Computed values

When a Zn atom (bonded to 5 O at 1.97 to 2.10 Å) in amorphous phase of InGaZnO₄ (270 K/ps quench) (pristine, quenched model 4) is calculated with HSE06 on r²SCAN geometries (remark: such values missed their lab check; a learned potential made the glass), the ⁶⁷Zn quadrupolar coupling constant C_Q is -7.1 MHz.